DFT results

Q: What does rev-vdW-DF2//r2SCAN+rVV10 give for the reaction O-SiH3* + H2Se → O-SiH2(SeH)* + H2 (co-reactant's ligand exchange; following O-H* + SiH3(NiPr2) → O-SiH3* + HNiPr2; the grafted Si is bonded to one O of the surface) on α-cristobalite SiO2(101) with a single-silanol surface concentration of 4.9 × 10¹⁴ cm⁻² (simulation box cross-sectional area: 1.63 nm2) (remark: not checked against measurements)?
A: The adsorption energy before reaction (negative if bound) is -0.38 eV, the reaction energy (from the separated reactants to the separated products) is -0.72 eV, the reaction energy (from the separated reactants to the separated products, at the best site found) is -0.82 eV, the reaction energy (from the separated reactants to the adsorbed products, before desorption) is -0.81 eV and the desorption energy of the gaseous product is 0.09 eV.